Formula  Space group  Case  Method  Surface energy [J/m^2]
YLa2Sb2 (100) surface  P4/mbm  12.5 Å film  DFT (PBEsol)  1.3
SnPb4S5 (010) surface  C2/m  4.1 Å film  DFT (r2SCAN)  0.2
LaAgInGa  F-43m  (110) surface, 5.0 Å film  DFT (r2SCAN)  0.8
Cu2NiCo (11-20) surface  P3m1  3.7 Å film  EAM (force field)  2.0